[a constant relaxation time in r2SCAN] Cu3Na2KP2 (No. 166), temperature: 300, doping: 20: n-type Seebeck coefficient S (CRTA, n = 10²⁰ cm⁻³, T = 300 K) = -148 μV/K, Seebeck coefficient at 300 K and a hole concentration of 10²⁰ cm⁻³ in the constant relaxation time approximation = 122 μV/K
[a constant relaxation time in r2SCAN] K2RhInH6 (Fm-3m), temperature: 300, doping: 20: n-type Seebeck coefficient S (CRTA, n = 10²⁰ cm⁻³, T = 300 K) = -253 μV/K, Seebeck coefficient at 300 K and a hole concentration of 10²⁰ cm⁻³ in the constant relaxation time approximation = 48 μV/K